- 4H-SiC (space group P63mc), Ge on Si's site next to a vacancy of C, 4H polytype, charge -1, spin 1/2, on the hexagonal site of C and the hexagonal site of Si, about C1 symmetry, nucleus: Si with 4 C at 1.88 to 1.90 Å, 3.09 Å from the atom with the most spin: HSE06 net unpaired spin inside the atomic Voronoi polyhedron 0.023 electrons, net s-electron spin within the atom's projector augmented-wave sphere 0.004 electrons, net p-electron spin within the atom's projector augmented-wave sphere 0.008 electrons, d-projected spin magnetization within the atom's PAW sphere 0.003 electrons
- a (111) superlattice of perovskite SrTiO3 and CaZrO3, 1 and 1 cation planes in turn, stress-free, space group Pc, pseudocubic axes a ≤ b ≤ c: GGA-PBEsol (remark: not checked against measurements; omits the quantum motion that keeps real SrTiO3 non-polar) mean polar displacement Δ_Ti along a 0.003 Å, b component of the average Ti polar displacement 0.010 Å, mean polar off-centring of titanium along the c axis 0.010 Å